Calculated properties

r²SCAN+rVV10 gives a (100) slab of Ca4PbTe5 (I4/mmm, #139) (9.0-Å-thick slab) an ionization potential of 4.7 eV.
BEEF-vdW gives an antimony atom occupying a tin lattice site (site 2 of 2) in NbMoSn2S8 (Pmm2, #25) (site fraction 1/4) a substitution energy of 0.2 eV.
r²SCAN predicts that a (100) surface slab of Rh2CoSe6 (approximately 9 Å thick, indexed in the ordered unit cell, with Te on the outermost Se sites) (remark: doubtful: the average over energy may be far from the value at the Fermi level itself, and can even change the other way) has a density of states within about 0.2 eV of the Fermi level of 0.640 states/eV per atom.
HSE gives a (010) slab of VCr5 (Cmmm, #65) (12.0-Å-thick slab) a calculated band gap of 0.0 eV.
HSE12s gives a neutral scandium self-interstitial in Sc4SbTe3 (I4/mmm, #139) (supercell size: 32 atoms) a density of states within about 0.4 eV of the Fermi level of 0.578 states/eV per atom.
r²SCAN+rVV10 predicts that Co3Pt2Al (P4/mmm, #123) has a density of states within about 0.2 eV of the Fermi level of 0.515 states/eV per atom, a spin polarisation near the Fermi level of -39.90 % and a largest spin moment on one atom of 2.214 μB.
GGA-PBEsol gives V2AgGa (P21/m, #11) a transverse speed of sound in a polycrystal of 2.647 km/s and an elastic Debye temperature of 363.0 K.
HSE06+D3(BJ) gives a sheet of Bi2Sb2S3Se3 (Pmc21) (1 layer) a calculated band gap of 1.5 eV.
DFT-LDA gives S substituting for O (site 1 of 4) in Zn2Si3O8 (C2/m) (1 in 24) (remark: doubtful: it includes the strain energy of another functional's geometry) a substitution energy of 3.4 eV.
WC gives a (010) slab of Sn2Ge3S2Se3 (Cm, #8) (5.9-Å-thick slab) an ionization potential of 4.5 eV.
GGA-PBEsol gives CaZn2Sn2 (I4/mmm, #139) a density of states within about 0.2 eV of the Fermi level of 0.216 states/eV per atom.
WC predicts that a tungsten atom occupying a ruthenium lattice site (next to 2 Al, 2 Rh, 4 Ru and 6 Ti) in Ti2Ru3RhAl2 (Pmm2, #25) (site fraction 1/12) has a density of states within about 0.4 eV of the Fermi level of 0.517 states/eV per atom.
r²SCAN predicts that rubidium hyperoxide (C2/c, #15) has a shortest distance between two atoms of 1.331 Å.
PET-OMat-S (machine-learned potential) gives PdAuCu2Sn2 (Imma, #74) a shear modulus (Hill average) of 17.32 GPa, a Young's modulus (Hill average) of 48.88 GPa, a highest zone-centre vibration of the computed cell of 178.1 cm⁻¹, an energy of mixing from PdCuSn and AuCuSn in the P4/nmm structure of 10.84 meV/atom, a Poisson's ratio (Hill average) of 0.411 and a longitudinal speed of sound in a polycrystal of 3.345 km/s.
MS-PBEl predicts that a neutral chromium-on-vanadium antisite defect in TiVCrMn (F-43m, #216) (relative to the pure elements, supercell of 32 atoms) (remark: doubtful: it includes the strain energy of another functional's geometry) has a defect formation energy of 0.4 eV.
DFT-LDA predicts that In18Ga6SbSe23 (P31m) has a calculated gap between filled and empty levels of 0.000 eV.